First-principles data

formula  symmetry  system  method  remark  result
rock-salt lead telluride  Fm-3m, cubic  Pb-site La, Δμ at the growth limit of lowest defect ΔH_f  r²SCAN+rVV10 with HSE06 band edges  -  defect formation energy at the valence band maximum (q = +1) -0.74 eV; defect formation energy at the valence band maximum (q = 0) 0.41 eV
sinoite (disilicon dinitride oxide)  -  C-B pair (C_{N}–B_{Si})  DFT (r2SCAN)  B_Si–C_N can rearrange into a lower defect  (0/-1) acceptor level above the valence band 0.87 eV; (-1/-2) double acceptor level above the valence band 3.46 eV
hexagonal MnPtGa  -  (10-10) facet, terminated by a half-occupied layer of Mn over PtGa  DFT (r2SCAN)  -  directionally averaged tensile surface stress 1.5 N/m
AgCd2InS4  I-42m, tetragonal  In vacancy  r²SCAN+rVV10 with HSE06 band edges  further charges may be stable  no-phonon line energy for hole trapping by the defect in charge state -1 0.94 eV; relaxation energy for hole capture in charge state -1 0.16 eV; luminescence band maximum for radiative capture of a hole by the defect with charge -1 0.78 eV; spectral width of the emission at T = 300 K (h⁺ capture, initial q = -1) 0.21 eV
In2TeSe2  I41md, tetragonal  In-site Sn, Δμ at the growth limit of lowest defect ΔH_f  r²SCAN+rVV10 with HSE06 band edges  further charges may be stable  defect formation energy at the valence band maximum (q = +1) -0.48 eV; defect formation energy at the valence band maximum (q = 0) 0.88 eV; defect formation energy at the valence band maximum (q = -1) 2.13 eV
ErCu4Al8  I4/mmm, tetragonal  dilute Ta solute  DFT (r2SCAN)  it replaces Al  enthalpy of dissolution per solute atom at saturation 1.81 eV; solute misfit volume 4.4 Å³ per solute atom
m-hafnium oxide  -  vacancy-Ti pair (V_{Hf}–Ti_{Hf})  DFT (r2SCAN)  the host may rearrange around Ti_Hf–v_Hf(-2); Ti_Hf–v_Hf can rearrange into a lower defect  metastable (-2/-3) triple acceptor level above the valence band 1.34 eV
Cu2ZrTe2S  C2/m, monoclinic  (40-1) facet, terminated by Te over a half-occupied layer of Cu and Te  DFT (r2SCAN)  -  specific surface energy 0.24 J/m²